crystal & space group & case & method & remark & surface energy per unit area [J m-2] \\
\hline
Hf2RuAl3 & P63/mmc & (10-10) surface, 9.0 Å film & vdW-DF-cx & doubtful: it includes the strain energy of another functional's geometry & 2.05 \\